DFT results

crystal; symmetry; functional; result
ZrNb3In2C2; P3m1; r²SCAN; "ε_2^inter(0.5 eV) 40; ε_2^inter(0.75 eV) 33; ε_2^inter(1 eV) 30; ε_2^inter(1.25 eV) 26; ε_2^inter(1.5 eV) 21; ε_2^inter(2 eV) 19"
intermetallic Mg5Rh6Bi; Cmmm, orthorhombic; r²SCAN; "ε_2^inter(0.5 eV) 33; ε_2^inter(0.75 eV) 30; ε_2^inter(1 eV) 21; ε_2^inter(1.25 eV) 20; ε_2^inter(1.5 eV) 20; ε_2^inter(2 eV) 17"
strontium palladium tin silicide (SrPdSnSi2); I4mm, tetragonal; r²SCAN; "ε_2^inter(0.5 eV) 46; ε_2^inter(0.75 eV) 27; ε_2^inter(1 eV) 36; ε_2^inter(1.25 eV) 16; ε_2^inter(1.5 eV) 13; ε_2^inter(2 eV) 15"
Er2CuGe6; Amm2; r²SCAN; "ε_2^inter(3 eV) 16; ε_2^inter(5 eV) 8.6"
La2Ni2Ge2C; C2/m; r²SCAN; "ε_2^inter(3 eV) 11; ε_2^inter(5 eV) 8.4"
intermetallic Ca2ZnSn; Amm2, orthorhombic; r²SCAN; "ε_2^inter(0.5 eV) 23; ε_2^inter(0.75 eV) 13; ε_2^inter(1 eV) 9.1; ε_2^inter(1.25 eV) 24; ε_2^inter(1.5 eV) 27; ε_2^inter(2 eV) 9.8"
Th3Ir2Ge4; C2/m; r²SCAN; "ε_2^inter(0.5 eV) 45; ε_2^inter(0.75 eV) 43; ε_2^inter(1 eV) 36; ε_2^inter(1.25 eV) 23; ε_2^inter(1.5 eV) 20; ε_2^inter(2 eV) 17"
intermetallic TaNbRu; P3m1, trigonal; r²SCAN; "ε_2^inter(0.5 eV) 28; ε_2^inter(0.75 eV) 31; ε_2^inter(1 eV) 35; ε_2^inter(1.25 eV) 41; ε_2^inter(1.5 eV) 51; ε_2^inter(2 eV) 45"
Cu2ZnGeTe3S; Cm, monoclinic; r2SCAN+rVV10; "ε_2^inter(3 eV) 7.0; ε_2^inter(5 eV) 9.8"
manganese iridium boride (Mn2Ir6B); Fm-3m, cubic; r²SCAN; "ε_2^inter(0.5 eV) 138; ε_2^inter(0.75 eV) 88; ε_2^inter(1 eV) 51; ε_2^inter(1.25 eV) 39; ε_2^inter(1.5 eV) 28; ε_2^inter(2 eV) 23"
intermetallic YAg2In; P63/mmc, hexagonal; r²SCAN; "ε_2^inter(3 eV) 13; ε_2^inter(5 eV) 7.0"
intermetallic Y2Au3Al; Fmmm, orthorhombic; r²SCAN; "ε_2^inter(3 eV) 6.4; ε_2^inter(5 eV) 7.4"
scandium zirconium iridium telluride (Sc3Zr3IrTe2); P-62m, hexagonal; r²SCAN; "ε_2^inter(0.5 eV) 61; ε_2^inter(0.75 eV) 44; ε_2^inter(1 eV) 33; ε_2^inter(1.25 eV) 31; ε_2^inter(1.5 eV) 22; ε_2^inter(2 eV) 15"
HfTiB3; Cmcm; r²SCAN; "ε_2^inter(0.5 eV) 33; ε_2^inter(0.75 eV) 21; ε_2^inter(1 eV) 26; ε_2^inter(1.25 eV) 25; ε_2^inter(1.5 eV) 21; ε_2^inter(2 eV) 21"
lanthanum ruthenium gallium boride (LaRu2Ga2B); P4/mmm, tetragonal; r²SCAN; "ε_2^inter(0.5 eV) 48; ε_2^inter(0.75 eV) 39; ε_2^inter(1 eV) 37; ε_2^inter(1.25 eV) 26; ε_2^inter(1.5 eV) 15; ε_2^inter(2 eV) 16"
ordered Ba0.5Ca0.5Au; P63/mmc, hexagonal; r²SCAN; "ε_2^inter(0.5 eV) 43; ε_2^inter(0.75 eV) 32; ε_2^inter(1 eV) 27; ε_2^inter(1.25 eV) 18; ε_2^inter(1.5 eV) 21; ε_2^inter(2 eV) 7.4"
intermetallic Hf3Ni2Cu3; P-62m, hexagonal; r²SCAN; "ε_2^inter(0.5 eV) 72; ε_2^inter(0.75 eV) 60; ε_2^inter(1 eV) 51; ε_2^inter(1.25 eV) 34; ε_2^inter(1.5 eV) 26; ε_2^inter(2 eV) 15"
intermetallic Ba2Au3Sn; Imm2, orthorhombic; r²SCAN; "ε_2^inter(0.5 eV) 44; ε_2^inter(0.75 eV) 29; ε_2^inter(1 eV) 27; ε_2^inter(1.25 eV) 17; ε_2^inter(1.5 eV) 15; ε_2^inter(2 eV) 12"
intermetallic Y2ScCu2; P4/mbm, tetragonal; r²SCAN; "ε_2^inter(3 eV) 8.3; ε_2^inter(5 eV) 5.1"
hafnium nickel aluminum carbide (Hf3NiAl2C); Fd-3m, cubic; r²SCAN; "ε_2^inter(3 eV) 11; ε_2^inter(5 eV) 9.3"
Nb4InC2O; P-6m2, hexagonal; r²SCAN; "ε_2^inter(3 eV) 13; ε_2^inter(5 eV) 11"
intermetallic Y4Pd12Ga; Im-3m, cubic; r²SCAN; "ε_2^inter(0.5 eV) 24; ε_2^inter(0.75 eV) 11; ε_2^inter(1 eV) 29; ε_2^inter(1.25 eV) 37; ε_2^inter(1.5 eV) 28; ε_2^inter(2 eV) 27"
intermetallic CrFe3; Cmmm, orthorhombic; r²SCAN; "ε_2^inter(3 eV) 22; ε_2^inter(5 eV) 6.8"
intermetallic Ti2VRh; P4/mmm, tetragonal; r²SCAN; "ε_2^inter(0.5 eV) 73; ε_2^inter(0.75 eV) 53; ε_2^inter(1 eV) 47; ε_2^inter(1.25 eV) 41; ε_2^inter(1.5 eV) 32; ε_2^inter(2 eV) 22"